Calculated properties

[PBEsol] Sr2DyBiO6 (Fm-3m), at 4 GPa: lattice parameter a = 8.411 Å, density = 7.173 g/cc, mean nearest-neighbor separation = 2.263 Å, average nearest-neighbor distance at the 12-coordinate Sr site = 2.974 Å
[HSE06] Al2B4As3PSb2 (Cm), +3% uniaxial strain along [010]: lattice parameter a = 19.22 Å, b-axis lattice constant = 3.778 Å, c = 6.310 Å, density = 4.564 g/cc, mean nearest-neighbor separation = 2.170 Å, shortest bond length from Sb to its first coordination sphere = 2.247 Å